Calculated properties

the gas-phase dissociative electron attachment e⁻ + TePh2 → TePh⁻ + Ph / B2GP-PLYP-D3(BJ)//ωB97X-D3(BJ) (remark: not checked against measurements) / thermochemical threshold energy at 0 K: 0.72 eV
gas-phase dissociative ionization e⁻ + MnCp(CO)2(CNMe) → MnCp(CO)(CNMe)⁺ + CO + 2 e⁻, CNMe: methyl isocyanide / PBE0-D3(BJ)//ωB97X-D3(BJ) (remark: a ground state's spin is unsure) / thermochemical threshold energy at 0 K: 7.73 eV
gas-phase dissociative electron ionization of the AlBr<sub>3</sub>–tetrahydrofuran adduct, e⁻ + AlBr<sub>3</sub>(thf) → AlBr<sub>2</sub>(thf)⁺ + Br + 2 e⁻, thf: tetrahydrofuran / CCSD(T)//ωB97X-D3(BJ) (remark: not checked against measurements) / thermochemical threshold energy at 0 K: 10.17 eV
gas-phase dissociative ionization e⁻ + PMe2(NEtMe) → PMe(NEtMe) + CH3⁺ + 2 e⁻ / B2GP-PLYP-D3(BJ)//ωB97X-D3(BJ) (remark: not checked against measurements) / thermochemical threshold energy at 0 K: 12.63 eV
gas-phase dissociative electron attachment e⁻ + Zr(OEt)2 → Zr(OEt)⁻ + OEt / CCSD(T)//ωB97X-D3(BJ) (remark: not checked against measurements; a ground state's spin is unsure; a structure keeps a stray imaginary mode) / thermochemical threshold energy at 0 K: 4.61 eV
gas-phase dissociative electron attachment e⁻ + SbMe2(NHtBu) → SbMe(NHtBu) + CH3⁻ / r2SCAN-D4//ωB97X-D3(BJ) (remark: not checked against measurements) / thermochemical threshold energy at 0 K: 2.33 eV
the gas-phase dissociative electron attachment e⁻ + Pt(NH2)(acac) → Pt(acac)⁻ + NH2, acac: acetylacetonato / B2GP-PLYP-D3(BJ)//ωB97X-D3(BJ) (remark: not checked against measurements) / thermochemical threshold energy at 0 K: 2.49 eV
the gas-phase ion-pair formation e⁻ + TaCl4Br → TaCl3Br⁺ + Cl⁻ + e⁻ / CCSD(T)//ωB97X-D3(BJ) (remark: not checked against measurements) / thermochemical threshold energy at 0 K: 7.12 eV
gas-phase dissociative electron capture by GeH<sub>3</sub>(hmds) giving neutral GeH<sub>3</sub> and the hexamethyldisilazide anion, hmds: bis(trimethylsilyl)amido / ωB97M-V//ωB97X-D3(BJ) (remark: not checked against measurements) / thermochemical threshold energy at 0 K: 1.17 eV
gas-phase dissociative ionization e⁻ + WO2(NEt2)2 → WO2(NEt2)⁺ (rearranged) + NEt2 + 2 e⁻ / ωB97M-V//ωB97X-D3(BJ) (remark: not checked against measurements) / thermochemical threshold energy at 0 K: 11.85 eV
gas-phase dissociative ionization e⁻ + Mo(NtBu)2(NMe2)2 → Mo(NtBu)2(NMe2) + NMe2⁺ (rearranged) + 2 e⁻ / PBE0-D3(BJ)//ωB97X-D3(BJ) (remark: not checked against measurements) / thermochemical threshold energy at 0 K: 9.01 eV
gas-phase dissociative electron attachment e⁻ + CuCp(OH) → Cu(OH)⁻ + Cp / CCSD(T)//ωB97X-D3(BJ) (remark: not checked against measurements) / thermochemical threshold energy at 0 K: 1.31 eV
gas-phase dissociative electron attachment e⁻ + Sn(vinyl)3 → Sn(vinyl)2 + C2H3⁻ / CCSD(T)//ωB97X-D3(BJ) (remark: not checked against measurements) / thermochemical threshold energy at 0 K: 1.20 eV
reaction PCl<sub>2</sub>(NiPr<sub>2</sub>)(g) + e⁻ → PCl(NiPr<sub>2</sub>)⁺(g) + Cl(g) + 2e⁻ / ωB97M-V//ωB97X-D3(BJ) (remark: not checked against measurements) / thermochemical threshold energy at 0 K: 9.88 eV
gas-phase dissociative electron attachment e⁻ + MnCp(CO)(SMe2) → Mn(CO)(SMe2) + Cp⁻ / B2GP-PLYP-D3(BJ)//ωB97X-D3(BJ) (remark: not checked against measurements; spin-contaminated) / thermochemical threshold energy at 0 K: 2.19 eV
the gas-phase dissociative ionization e⁻ + Sc(NEtMe)2(OH) → Sc(NEtMe)2⁺ (rearranged) + OH + 2 e⁻ / r2SCAN-D4//ωB97X-D3(BJ) (remark: not checked against measurements) / thermochemical threshold energy at 0 K: 10.18 eV
gas-phase dissociative ionization e⁻ + Cr(CO)4(NCMe) → Cr(CO)3(NCMe) + CO⁺ + 2 e⁻, NCMe: acetonitrile / ωB97M-V//ωB97X-D3(BJ) (remark: not checked against measurements) / thermochemical threshold energy at 0 K: 15.38 eV
the gas-phase dissociative electron attachment e⁻ + AlMe2(iPr-amd) → AlMe(iPr-amd)⁻ + CH3, iPr-amd: N,N'-diisopropylacetamidinato / PBE0-D3(BJ)//ωB97X-D3(BJ) (remark: not checked against measurements) / thermochemical threshold energy at 0 K: 3.22 eV
OAc⁻ formation from gaseous SiCl<sub>3</sub>(OAc) by electron-induced ion-pair dissociation, leaving SiCl<sub>3</sub>⁺ / CCSD(T)//ωB97X-D3(BJ) (remark: not checked against measurements) / thermochemical threshold energy at 0 K: 9.68 eV
gas-phase dissociative ionization e⁻ + YCl2(NMe2) → YCl(NMe2) + Cl⁺ + 2 e⁻ / CCSD(T)//ωB97X-D3(BJ) (remark: not checked against measurements) / thermochemical threshold energy at 0 K: 18.30 eV
the gas-phase dissociative ionization e⁻ + GeH2(NMe2)2 → GeH(NMe2)2⁺ + H + 2 e⁻ / CCSD(T)//ωB97X-D3(BJ) (remark: not checked against measurements) / thermochemical threshold energy at 0 K: 9.22 eV
the gas-phase ion-pair formation e⁻ + SnF4(OH2) → SnF4⁻ + H2O⁺ + e⁻ / CCSD(T)//ωB97X-D3(BJ) (remark: not checked against measurements) / thermochemical threshold energy at 0 K: 10.90 eV
gas-phase dissociative ionization e⁻ + S(NHMe)(NEtMe) → S(NHMe) + NEtMe⁺ (rearranged) + 2 e⁻ / PBE0-D3(BJ)//ωB97X-D3(BJ) (remark: not checked against measurements) / thermochemical threshold energy at 0 K: 7.28 eV
the gas-phase ion-pair formation e⁻ + PtHMe(cod) → PtMe(cod)⁺ + H⁻ + e⁻, cod: 1,5-cyclooctadiene / PBE0-D3(BJ)//ωB97X-D3(BJ) (remark: not checked against measurements) / thermochemical threshold energy at 0 K: 8.66 eV